DFT results

[hybrid DFT (HSE06)] Ru4WV5(110) surface (P4/mmm), 6.3 Å thick film (remark: doubtful: it includes the strain energy of another functional's geometry): γ_surf = 2.83 J/m2
[hybrid DFT (HSE06)] BiIn2O5(100) surface (C2/c), 10.3 Å thick film (remark: doubtful: it includes the strain energy of another functional's geometry): γ_surf = 1.11 J/m2
[DFT (r2SCAN)] Ti5C4O(001) surface (Immm), 7.6 Å thick film: γ_surf = 3.57 J/m2
[PBEsol+U] VO (P4/nmm), (001) surface, 17.9 Å film (remark: doubtful: it includes the strain energy of another functional's geometry): γ_surf = 1.35 J/m2